Calculated properties

A complex of Al-site Si and Al-site Zr (SiAl–ZrAl) in AlN (charge +1, spin 1/2, about C1 symmetry, nucleus: Si with 4 N at 1.73 to 1.79 Å, part of the defect, 3.25 Å from the atom with the most spin) was studied in r²SCAN on HSE06 geometries (remark: the isotropic part lacks core polarization), where its A_iso(²⁹Si) equals -42.3 MHz and its b(²⁹Si) (A∥ = a + 2b) equals -2.14 MHz.
An O atom (bonded to 3 In and 1 Zn; to 4 In without the defect; 2.43 Å from the defect) at an O vacancy holding two H (charge 0; as two H on metals; the missing O was bonded to 3 In; nearest metals In at 1.9 Å, In at 2.1 Å, In at 2.3 Å, In at 3.1 Å and Ga at 3.4 Å) in amorphous In-Ga-Zn oxide (In:Ga:Zn = 2:1:1) was studied in DFT (r2SCAN) (remark: such values missed their lab check; a learned potential made the glass), where its ¹⁷O quadrupolar coupling constant C_Q equals 4.70 MHz and its asymmetry parameter of the nuclear quadrupole interaction equals 0.61.
a free-standing (100) film of 6 cation layers cut from α-PbO2-type (Pbcn) TiO2 (indexed on a 4.5 × 5.5 × 4.9 Å cell, with 1 H2O taken up on each face per 27 Å² cell) was studied in r²SCAN+rVV10 (remark: not checked against measurements), where its longitudinal surface stress along the 4.88 Å edge of the surface cell (negative if compressive) equals -3.29 N/m, its surface stress ⊥ 4.88 Å cell edge (+ tensile, − compressive) equals -0.80 N/m and its absolute in-plane shear surface stress parallel to the 4.88 Å cell edge equals 0.29 N/m.
Within harmonic transition-state theory on optB88-vdW//rev-vdW-DF2, AlH(CH3)2(a) → Al(CH3)2(a) + H(a) on Al-terminated Al3Ta(110) predosed to a coverage of 5.7 I atoms/nm² (lateral cell area: 1.4 nm²) (remark: the same calculation in rev-vdW-DF2 missed its lab check on clean surfaces' barriers; an adsorbed state may be short-lived) is found to have a log10(kf/s⁻¹) at 200 °C of 7.8, a log10(kf/s⁻¹) at 300 °C of 8.6, a log10(kf/s⁻¹) at 400 °C of 9.1 and a log₁₀(k_−1/s⁻¹), reverse step, per site with θ = 1 for each reacting adsorbate, T = 300 °C of 4.6.
An As interstitial (As_i) in Ge4SeS3 in P-1, #2 (ordered alloy, at the chemical-potential limit that minimizes the defect formation energy, μ_As = -0.16 eV referenced to the element) was studied in r²SCAN+rVV10 with HSE06 band edges (remark: a lower state may be missing; not checked against measurements), where its defect formation energy of the +3 charge state for EF at the valence band edge equals 1.21 eV, its defect formation energy of the +2 charge state for EF at the valence band edge equals 1.58 eV, its defect formation energy of the 0 charge state for EF at the valence band edge equals 2.16 eV, its defect formation energy of the -1 charge state for EF at the valence band edge equals 2.47 eV, its defect formation energy of the -3 charge state for EF at the valence band edge equals 6.37 eV and its defect formation enthalpy with the Fermi energy at midgap equals 1.67 eV.
CdTe (F-43m) with Cu replacing 6.25% of the Cd atoms (9.0×10²⁰ cm⁻³) (ordered doping with neutral centers, lattice parameters constrained to undoped r2SCAN+rVV10 values, excluding spin-orbit coupling) was studied in LAK on r²SCAN geometries (remark: not checked against measurements), where its doping-induced shift of the lowest sublevel of the split valence band edge equals -0.496 eV, its share of the valence-band-edge spectral weight in the lowest split level equals 11 %, its Ev(doped) − Ev(undoped) for the second-lowest sublevel of the split edge equals 0.197 eV and its share of the valence-band-edge spectral weight in the second-lowest split level equals 85 %.
Within LAK on r²SCAN geometries, InAs (F-43m) with Hg replacing 3.12% of the In atoms (5.6×10²⁰ cm⁻³) (ordered doping with neutral centers, lattice parameters constrained to undoped r2SCAN+rVV10 values, excluding spin-orbit coupling) (remark: not checked against measurements) is found to have a valence band maximum minus Fermi energy for the pristine crystal with an equal number of holes in the rigid-band picture of 0.176 eV and a rigid-band density of states at the Fermi level of the undoped host at the same hole concentration of 4.9e+21 per eV per cm³.
Within HSE06-D3(BJ)//r²SCAN+rVV10, the reaction N-Ti(NH2)2(NMe2)* + NH3 → N-Ti(NH2)3* + HNMe2 (co-reactant's ligand exchange; following N-H* + Ti(NMe2)4 → N-Ti(NMe2)3* + HNMe2 and then N-Ti(NMe2)3* + NH3 → N-Ti(NH2)(NMe2)2* + HNMe2 and then N-Ti(NH2)(NMe2)2* + NH3 → N-Ti(NH2)2(NMe2)* + HNMe2; the grafted Ti is bonded to one NH of the surface) on (0001) face of β-Si3N4 bearing 6.0 NH2 and 6.0 NH per 100 Å² (lateral cell size 1.50 nm²) is found to have a calculated thin-slab band gap including surface states before the reaction of 4.13 eV, a slab HOMO energy vs. vacuum before reaction of -5.03 eV, a slab LUMO energy relative to vacuum before the reaction step of -0.90 eV, a calculated thin-slab band gap including surface states at the transition state of 3.76 eV, a calculated thin-slab band gap with surface states for the product surface after any gaseous product has desorbed of 4.05 eV and a vacuum-referenced highest occupied level of the reacted slab once any volatile product has desorbed of -4.91 eV.
Within r²SCAN+rVV10, antipolar orthorhombic (Pbca) Hf0.75Zr0.25O2 with Ca on 3.12% of the cation sites and compensating vacancies on 1.56% of the O sites (stress-free, one quasi-random Hf23Zr8CaO63 cell) is found to have a cell volume per cation of 33.28 Å^3.
Within r²SCAN+rVV10 on rescaled r²SCAN geometries, Cl migration by the interstitial mechanism in VN in P-6m2 (at rest Cl takes a site of N and pushes that atom out) (remark: not checked against measurements; the lowest interstitial has a host atom off its site, which may take a high barrier to reach; in the undisturbed crystal it would dissolve less, bind to vacancies much more strongly and perhaps move faster; the small cell strains the interstitial, raising its energy; the small cell strains the saddle, raising its energy; a lower path may have been missed) is found to have an Em (3D diffusion, without ZPE) of 5.23 eV and an energy barrier to diffusion in 3D with zero-point vibrational energy from r2SCAN of 5.21 eV.
Mo diffusion along the coincidence interface of Ru(0001) with N-terminated TiN(111) (16:13 lattice match, 13.9° rotation, strains of 0.3% and 0.3% in TiN) was studied in DFT (PBEsol) (remark: the same calculation in r2SCAN missed its lab check; an idealized interface), where its energy barrier for migration along [2-1-10] of the pair formed by Mo on a Ru site and a Ru vacancy equals 2.88 eV and its energy barrier for migration along [01-10] of the pair formed by Mo on a Ru site and a Ru vacancy equals 2.88 eV.
An O atom (neighbours Ga at 2.03 Å (which has 5 O), In at 2.08 Å (4 O), In at 2.14 Å (6 O); 2.39 Å from the defect) at an O vacancy (charge +2; the missing O was bonded to 4 In; nearest metals In at 2.2 Å, In at 2.4 Å, In at 2.6 Å, In at 2.7 Å and In at 3.5 Å) in amorphous In-Ga oxide (In:Ga = 2:1) was studied in LAK on r²SCAN geometries (remark: such values missed their lab check; a learned potential made the glass), where its ¹⁷O quadrupolar coupling constant C_Q equals 3.57 MHz and its asymmetry parameter of the nuclear quadrupole interaction equals 0.45.
Within r²SCAN ΔSCF, an In atom (neighbours O at 2.02, 2.07, 2.10, 2.20 and 2.30 Å; nearest metal Ga at 3.01 Å; 2.72 Å from the defect) at an O vacancy (charge +2; the missing O was bonded to 3 In and 1 Ga; nearest metals Ga at 2.3 Å, In at 2.3 Å, In at 2.4 Å, In at 2.7 Å and Ga at 2.9 Å) in amorphous indium gallium oxide with an atomic In:Ga ratio of 1:2 (remark: not checked against measurements; a learned potential made the glass; without the cell's charged background, about 0.2 eV higher per unit of positive charge) is found to have an In 3d core-level shift (CLS) from the mean In binding energy in the pristine film of 0.05 eV.
Within PBEsol ΔSCF on r²SCAN geometries, an O atom (bonded to 4 Hf at 2.03 to 2.81 Å; 3.4 Å from the defect's centre; 4.5 Å into the amorphous HfO2 from the electrode's outer plane) at N on O's site (1.6 Å into the amorphous HfO2 from the electrode's outer plane) in a stack of amorphous HfO2 between Ti3AlC(001) electrodes (remark: atoms' shifts narrowly missed their lab check; one small model of the interface; the stack's own moments are left out) is found to have a ΔBE (O 1s, same atom, with defect minus without) of -0.10 eV, an initial-state part of the defect-induced O 1s BE shift (same atom, with vs. without the defect) of -0.11 eV and a final-state contribution to the O 1s core-level shift relative to the same atom without the defect of 0.01 eV.
Within rev-vdW-DF2//r²SCAN+rVV10, the etch step (*Ge)(*Si)(*SiCl)GeCl + Cl(g) → (*Ge)(*SiCl)GeCl2 + *Si• (Cl• breaking the Ge-Si back bond, from the Ge side) on Si0.5Ge0.5(100)-(2×1) with its dimer atoms each bearing one Cl (at a site where one Ge atom starts bonded to Cl at 2.16, Si at 2.41, Si at 2.47, Ge at 2.44 Å, 1.22 nm² cell) (remark: not checked against measurements; one random arrangement of the alloy; without the halogen atom's spin-orbit coupling) is found to have an adsorption energy before reaction (negative if bound) of -0.42 eV.
A complex of Si-site Zr and a Si vacancy (ZrSi–VSi) in low quartz (SiO2) (spin magnetic moments of 1 and 0 μB in charge states +1 and 0, respectively) was studied in DD-r²SCAN (remark: such values missed their lab check), where its Franck–Condon shift dFC in charge state +1, from the geometry of charge state 0 equals 1.93 eV, its Huang-Rhys parameter for charge state +1, from the relaxed geometry of charge state 0 equals 73, its effective phonon energy ħΩ in charge state +1, along the +1/0 configuration coordinate equals 23 meV, its Franck–Condon shift dFC in charge state 0, from the geometry of charge state +1 equals 2.13 eV, its Huang-Rhys parameter for charge state 0, from the relaxed geometry of charge state +1 equals 57 and its effective phonon energy ħΩ in charge state 0, along the +1/0 configuration coordinate equals 33 meV.